At the BEEF-vdW level, CuPdHfSi₂ (I4̄m2, No. 119) shows a formation energy of -0.5 eV per atom.
According to r²SCAN, Hf₄N (Pm3̄m, No. 221) has a formation energy of -0.8 eV per atom.
At the optB88-vdW level, Cu2ZnSiSTe3 (Cm) shows a formation energy of -0.2 eV per atom.
According to r²SCAN, SrAg2S2 (P-3m1) has a formation energy of -1.1 eV per atom.
At the GGA-PBEsol level, Li2AlH5 (P4/mmm) shows a formation energy of -0.1 eV per atom.
At the optB88-vdW level, SnPdRh₂ (I4/mmm, No. 139) (remark: doubtful: it includes the strain energy of another functional's geometry) shows a formation energy of -0.2 eV per atom.
At the GGA-PBEsol level, Lu₂BaO₃ (P3̄m1, No. 164) shows a formation energy of -2.8 eV per atom.
According to r²SCAN, Be₃Mg₃Se₄Te₂ (P3m1, No. 156) has a formation energy of -0.9 eV per atom.